First-principles data

Nb4AgSnC2 in P-6m2, (11-20) surface, 7.9 Å film | HSE06 | electron work function: 3.7 eV
IrNiO$_{4}$, slab model of the (010) surface, approximately 12 Å in thickness, {110}-oriented with respect to the parent tetragonal axes | vdW-DF-C09 | electron work function: 6.8 eV